{"compound": "InK5O4", "space_group": "P2/m, monoclinic", "method": "PBEsol", "heat of formation [eV per atom]": -1.13}
{"compound": "ordered W0.5Mo0.5Ru2Rh", "space_group": "Amm2, orthorhombic", "method": "r2SCAN", "heat of formation [eV per atom]": -0.17}
{"compound": "Nb2Pd3", "space_group": "Immm", "method": "LDA", "remark": "doubtful: it includes the strain energy of another functional's geometry", "heat of formation [eV per atom]": -0.36}
{"compound": "InO2Ta", "space_group": "R-3m, rhombohedral", "method": "LDA", "heat of formation [eV per atom]": -2.00}
{"compound": "Pt2S3Se2TaTe", "space_group": "Cm, monoclinic", "method": "HSE06+D3(BJ)", "heat of formation [eV per atom]": -0.59}
{"compound": "Al2Au5Zn", "space_group": "Cmmm, orthorhombic", "method": "r2SCAN", "heat of formation [eV per atom]": -0.24}
{"compound": "CNbSnV", "space_group": "P-3m1, trigonal", "method": "HSE06", "remark": "doubtful: it includes the strain energy of another functional's geometry", "heat of formation [eV per atom]": -0.48}
{"compound": "AlCuV2", "space_group": "I4/mmm, tetragonal", "method": "HSE06", "remark": "doubtful: it includes the strain energy of another functional's geometry", "heat of formation [eV per atom]": -0.18}
{"compound": "AlNi2Si2", "space_group": "P-3m1, trigonal", "method": "HSE06", "heat of formation [eV per atom]": -0.47}
{"compound": "TiSn", "space_group": "P63/mmc", "method": "PET-OMAD-S (machine-learned potential)", "heat of formation [eV per atom]": -0.17}
{"compound": "Sr2BaPbS4", "space_group": "P2/m", "method": "PET-OMAD-S (machine-learned potential)", "heat of formation [eV per atom]": -1.75}
{"compound": "CuIn3Pd2", "space_group": "P-3m1, trigonal", "method": "LDA", "heat of formation [eV per atom]": -0.33}